Simulation summary

compound  space group  case  method  remark  result
ferroelectric orthorhombic HfO2  -  La_Hf–V_O center, charge 0, spin 1/2, on the O site with 3 Hf at a mean 2.10 Å, about C1 symmetry, nucleus: O with 4 Hf at 2.09 to 2.32 Å, 2.2 Å from the atom with the most spin  r2SCAN on HSE06 geometries  the electron may be partly the host's own; in a test radical the isotropic part was over 25% off the all-electron value  isotropic hyperfine interaction with the oxygen-17 nucleus -22.0 MHz; electron–nuclear dipolar coupling constant T for ¹⁷O (A∥ = A_iso + 2T) -5.84 MHz
α-Al2O3  R-3c  Cd_Al, charge +1, spin 1, about C3 symmetry, nucleus: O with 3 Al at 1.84 to 1.96 Å and 1 Cd at 2.04 Å, 2.8 Å from the atom with the most spin, mean of 3 alike  DD-PBE0 on HSE06 geometries  -  isotropic hyperfine interaction with the oxygen-17 nucleus -14.6 MHz; electron–nuclear dipolar coupling constant T for ¹⁷O (A∥ = A_iso + 2T) -20.3 MHz; ¹⁷O nuclear quadrupole coupling e²Qq/h -5.04 MHz; spin density integrated over the atom's Voronoi cell 0.227 electrons